| formula | system | functional | remark | result |
|---|---|---|---|---|
| α-cristobalite SiO2(101) with 4.9 single silanols per nm² | reaction O-H* + SiMe3Cl + MeNH2 → O-SiMe3* + MeNH2·HCl (first ligand exchange), 1.63 nm² cell | ωB97M-V//r²SCAN+rVV10 | r2SCAN+rVV10 missed its lab check on barriers | Ea from the adsorbed state 0.76 eV; ΔETS with reactants at infinite separation as reference -0.60 eV; reverse reaction barrier relative to the adsorbed product state 1.61 eV; overall kinetic barrier for reaction and desorption (largest cumulative climb between any state and a later one) 1.50 eV |
| Si(001)-(2×1) with SB steps having rebonded edges and H passivation away from the reaction site | reaction AsH2C(CH3)3(g) → AsHC(CH3)3* + H* (dissociative adsorption) at two neighbouring rebonded atoms at a step's foot (bare Si and bare Si), 4.73 nm² supercell | HSE06-D3(BJ)//r²SCAN+rVV10 | r2SCAN+rVV10 missed its lab check on barriers; a lower path may exist | Ea from the adsorbed state 0.07 eV; ΔETS with reactants at infinite separation as reference -1.47 eV; activation energy of the reverse reaction 1.64 eV |